Simulation summary

[r²SCAN+rVV10] polar orthorhombic (Pca21) ZrO2 with Y on 12.5% of the cation sites and Ta on 12.5% of the cation sites, stress-free, one quasi-random Zr24Y4Ta4O64 cell (remark: not checked against measurements): ⟨ε∞⟩ = 5.02
[r2SCAN] polar o-Hf0.5Zr0.5O2 with 12.5% of the cations replaced by Gd and 3.12% of the O sites left vacant as compensation, (111) film, εxx = εyy = +2%, single SQS cell (Hf14Zr14Gd4O62) (remark: not checked against measurements; the polar phase is strongly distorted): ⟨ε∞⟩ = 4.72
[HSE06] P21/c ZrO2 with 6.25% of the cations replaced by Ga, charge-balanced by O vacancies at 1.56% site concentration, 0 GPa, Zr30Ga2O63 quasirandom supercell, single configuration (remark: not checked against measurements): ⟨ε∞⟩ = 4.44
[r²SCAN+rVV10] polar orthorhombic (Pca21) Hf0.5Zr0.5O2 with Ce on 12.5% of the cation sites, stress-free, one quasi-random Hf14Zr14Ce4O64 cell (remark: not checked against measurements): ⟨ε∞⟩ = 5.17
[r²SCAN+rVV10] P21/c Hf0.5Zr0.5O2 co-doped with 6.25% Ta on the cation sublattice and 3.12% N on the anion sublattice, 0 GPa, Hf15Zr15Ta2O62N2 quasirandom supercell, single configuration (remark: not checked against measurements): ⟨ε∞⟩ = 4.89
[HSE06] polar o-ZrO2 co-doped on the cation sublattice with Gd (6.25%) and Nb (6.25%), 0 GPa, Zr28Gd2Nb2O64 quasirandom supercell, single configuration (remark: not checked against measurements): ⟨ε∞⟩ = 4.72
[HSE06] t-ZrO2 (space group P42/nmc) with 6.25% Si placed in adjacent cation planes in turn, the planes perpendicular to c of the polar phase, Zr30Si2O64 periodic cell, no epitaxial constraint, relaxed lattice (remark: not checked against measurements; the tetragonal cell is distorted, and is tetragonal only on average): ⟨ε∞⟩ = 4.62
[r²SCAN+rVV10] tetragonal P42/nmc Hf0.5Zr0.5O2, lattice-matched to the polar phase's (001) plane under -1% biaxial strain, own minimum-energy orientation, cation disorder from a single Hf16Zr16O64 SQS (remark: not checked against measurements): ⟨ε∞⟩ = 4.94
[r²SCAN+rVV10] polar o-Hf0.5Zr0.5O2 with 6.25% of the cations replaced by Y and 1.56% of the O sites left vacant as compensation, 0 GPa, Hf15Zr15Y2O63 quasirandom supercell, single configuration (remark: not checked against measurements): ⟨ε∞⟩ = 4.82
[r²SCAN+rVV10] tetragonal (P42/nmc) HfO2 with Y on 3.12% of the cation sites and Nb on 3.12% of the cation sites, stress-free, one quasi-random Hf30YNbO64 cell (remark: not checked against measurements): ⟨ε∞⟩ = 4.79
[HSE06] Hf0.5Zr0.5O2:La,Nb (12.5 and 12.5 cat%, respectively) in the monoclinic P21/c phase, 0 GPa, Hf12Zr12La4Nb4O64 quasirandom supercell, single configuration (remark: not checked against measurements): ⟨ε∞⟩ = 4.49
[r²SCAN+rVV10] Hf0.5Zr0.5O2:Gd,Ta (12.5 and 12.5 cat%, respectively) in the monoclinic P21/c phase, 0 GPa, Hf12Zr12Gd4Ta4O64 quasirandom supercell, single configuration (remark: not checked against measurements): ⟨ε∞⟩ = 4.80
[r2SCAN] polar o-Hf0.5Zr0.5O2 co-doped on the cation sublattice with Ca (6.25%) and W (6.25%), 0 GPa, Hf14Zr14Ca2W2O64 quasirandom supercell, single configuration (remark: not checked against measurements): ⟨ε∞⟩ = 4.93
[PBEsol] polar o-Hf0.5Zr0.5O2 with 3.12% of the cations replaced by Be and 1.56% of the O sites left vacant as compensation, 0 GPa, Zr16Hf15BeO63 quasirandom supercell, single configuration (remark: not checked against measurements): ⟨ε∞⟩ = 5.23
[r2SCAN] polar o-ZrO2 with 12.5% of the cations replaced by Sm and 3.12% of the O sites left vacant as compensation, 0 GPa, Zr28Sm4O62 quasirandom supercell, single configuration (remark: not checked against measurements; a more distorted form of the stress-free polar phase is lower): ⟨ε∞⟩ = 4.86
[PBEsol] Ce-doped monoclinic ZrO2 (space group P21/c), 6.25% of cation sites, with the dopants filling adjacent cation planes one after another normal to the b axis of the polar phase, Zr30Ce2O64 periodic cell, no epitaxial constraint, relaxed lattice (remark: not checked against measurements): ⟨ε∞⟩ = 5.45